First-principles data

ordered BeZn$_{2}$TeS$_{0.5}$Se$_{1.5}$ (Cm, No. 8) | PBE+D3 (remark: doubtful: it includes the strain energy of another functional's geometry) | ΔE$_{mix}$ vs. P1 Be$_{2}$Zn$_{4}$S$_{3}$Se$_{3}$ and P1 Be$_{2}$Zn$_{4}$Te$_{3}$Se$_{3}$ 43.77 meV atom⁻¹
Be2Zn4TeS2Se3 (Cm) | PBE+D3 (remark: doubtful: it includes the strain energy of another functional's geometry) | ΔE$_{mix}$ vs. P1 Be$_{2}$Zn$_{4}$S$_{3}$Se$_{3}$ and P1 Be$_{2}$Zn$_{4}$Te$_{3}$Se$_{3}$ 28.71 meV atom⁻¹